First-principles data

[DFT-PBEsol] tetragonal NiAu4In (space group #123) (remark: without LO-TO splitting): maximum zone-center phonon frequency (no LO-TO splitting) = 200 1/cm
[MACE-MPA-0 (machine-learned potential)] monoclinic RuAsTe (space group #14), under +5.4% shear between [100] and [010]: strain energy = 19.72 meV/atom, shear stress = 5.696 GPa
[DFT-HSE06] cubic NaCa4B3N6 (space group #229): calculated energy gap = 3.14 eV
[DFT-PBEsol] magnesium metasilicate post-perovskite (space group #63), under uniaxial strain of +1% in the [010] direction: strain energy = 0.859 meV/atom, uniaxial stress (tension positive) = 3.800 GPa
[SevenNet-l3i5 (machine-learned potential)] Li2Ba2SbBi (space group P-6m2) (remark: without LO-TO splitting): maximum zone-center phonon frequency (no LO-TO splitting) = 277 1/cm
[DFT-PBEsol] monoclinic SrCa5Te6 (space group #12) (remark: without LO-TO splitting): maximum zone-center phonon frequency (no LO-TO splitting) = 213 1/cm
[HSE12s] RbTlCuAuI4 (space group C2), +0.5% uniaxial strain along [100]: minimum optical phonon frequency ω_min at the Γ point (imaginary modes negative) = 19.50 1/cm
[DFT-HSE06] Na2BrF (space group P4/mmm): calculated energy gap = 6.09 eV
[DFT-PBEsol] monoclinic Pb5Si3 (space group #6): enthalpy of formation = 0.47 eV atom⁻¹
[DFT-PBEsol] La2IrGaSb (space group P4/mmm): stiffness matrix element C33 = 214.4 GPa, stiffness matrix element C44 = 14.94 GPa, Poisson's ratio (Voigt–Reuss–Hill average) = 0.339, vL (polycrystal) = 3.746 km s⁻¹, transverse elastic wave velocity in the polycrystal = 1.849 km s⁻¹, Debye temperature from elastic constants = 202.7 K
[HSE12] cubic Sc2RuPd (space group #225): calculated energy gap = 0.00 eV
[LDA+SOC] cubic NiCuTe (space group #216), at 15 gigapascals: electronic DOS in a window of about ±0.2 eV centered on the Fermi energy = 0.445 states/eV per atom, mean carrier speed at the Fermi energy = 6.698 10⁵ m/s